PBEsol gives the (100) surface of NiZrP2 (space group P4/nmm) (7.2 Å film) a surface energy of 1.84 J/m².